Simulation summary

Formula & Space group & Theory & Remark & Result \\
\hline
Li6H4O & Cmcm & HSE06 & - & calculated direct gap Eg^dir 4.93 eV; calculated band gap with SOC 4.80 eV \\
Na3CeNp2Se6 & #12 & HSE06 & - & calculated direct gap Eg^dir 1.84 eV \\
KPH2Cl8 & #2 & r2SCAN+rVV10 & - & calculated direct gap Eg^dir 2.43 eV \\
alpha-CoV2O6 & C2/m & r2SCAN+U & - & calculated direct gap Eg^dir 2.40 eV \\
Li3Cr2NpS6 & #12 & HSE06 & - & calculated direct gap Eg^dir 1.63 eV \\
Fr2VCl6 & #139 & HSE06 & - & calculated direct gap Eg^dir 2.42 eV; calculated band gap with SOC 2.41 eV \\
TlYV2O8 & #119 & HSE06 & - & calculated direct gap Eg^dir 3.13 eV; calculated band gap with SOC 3.14 eV; calculated min. direct gap (incl. SOC) 3.14 eV \\
Cs2NaAlH6 & #225 & HSE06 & - & calculated direct gap Eg^dir 3.59 eV; calculated band gap with SOC 3.16 eV \\
AgBrF5 & P-1 & HSE06 & - & calculated direct gap Eg^dir 2.54 eV \\
Sr2Bi2O5 & #62 & GW (G₀W₀@r2SCAN) & - & calculated direct gap Eg^dir 4.03 eV; QP weight at the VBM 0.77; Z(CBM) 0.81; calculated band gap with SOC 3.93 eV; calculated min. direct gap (incl. SOC) 3.98 eV \\
Cr3O4 & #141 & HSE06 & - & calculated direct gap Eg^dir 2.92 eV \\
C10H18O6Zn & P21/c & HSE06 & - & calculated direct gap Eg^dir 4.28 eV; calculated band gap with SOC 4.18 eV \\
KLiThSe3 & Cmcm & HSE06 & - & calculated direct gap Eg^dir 3.16 eV; calculated band gap with SOC 3.02 eV; calculated min. direct gap (incl. SOC) 3.15 eV \\
BaCaZnO3 & Cmcm & r2SCAN & - & calculated direct gap Eg^dir 3.36 eV \\
BaLaAlSe4 & #11 & HSE06 & - & calculated direct gap Eg^dir 2.33 eV; calculated band gap with SOC 2.00 eV \\
Sr2ZnO2IBr & #107 & HSE06 & - & calculated direct gap Eg^dir 4.37 eV; calculated band gap with SOC 3.15 eV; calculated min. direct gap (incl. SOC) 4.05 eV \\
RbPrHP3O10 & #2 & r2SCAN & 4f levels left out & calculated direct gap Eg^dir 6.31 eV \\
Cs5Br4F & #79 & HSE06 & - & calculated direct gap Eg^dir 5.50 eV; calculated band gap with SOC 5.34 eV; calculated min. direct gap (incl. SOC) 5.34 eV \\
C16H11Cl3O5 & P-1 & HSE06 & - & calculated direct gap Eg^dir 2.38 eV; calculated band gap with SOC 2.21 eV \\
NiTeO2 & #1 & HSE06 & - & calculated direct gap Eg^dir 2.72 eV; calculated band gap with SOC 2.42 eV \\
LaInSn2Br8 & P2/m & r2SCAN+rVV10 & - & calculated direct gap Eg^dir 2.42 eV; calculated band gap with SOC 1.93 eV \\
Li2AgAuI4 & #121 & HSE06 & - & calculated direct gap Eg^dir 2.95 eV; calculated band gap with SOC 2.70 eV; calculated min. direct gap (incl. SOC) 2.70 eV \\
CsYSe3O8 & P-1 & HSE06 & - & calculated direct gap Eg^dir 5.26 eV; calculated band gap with SOC 5.17 eV \\
Ca4SbNTe & #63 & HSE06 & - & calculated direct gap Eg^dir 1.75 eV; calculated band gap with SOC 1.22 eV; calculated min. direct gap (incl. SOC) 1.63 eV \\